| Compound | Case | Functional | Remark | ΔE to the non-interacting products (reaction energy) [eV] | Reaction energy with products still adsorbed [eV] | E_des (product) [eV] |
|---|---|---|---|---|---|---|
| β-Si3N4(0001) with 6.0 NH2 and 6.0 NH per nm² | reaction N-H* + N-SiH3* → (N)2SiH2* + H2 (later ligand exchange; following N-H* + SiH3(NiPr2) → N-SiH3* + HNiPr2; the grafted Si is bonded to one NH of the surface), 1.50 nm² cell | ωB97M-V//r2SCAN+rVV10 with a CCSD(T) cluster correction | not checked against measurements | 0.00 | -0.08 | 0.08 |